transition state of the gas-phase oxygen transfer RhCl(CO) + N2O → RhOCl(CO) + N2, triplet path | ωB97X-D3(BJ) | N-O distance (breaking bond): 1.26 angstrom | MBO of the breaking N–O bond: 1.14 | incipient Rh–O bond distance: 2.11 angstrom | MBO(Rh···O) for the bond being formed: 0.40
gaseous NO2, name: nitrogen dioxide | ωB97X-D3(BJ) | center–ligand internuclear distance R(N–O): 1.185 angstrom | O–N–O angle: 134 degrees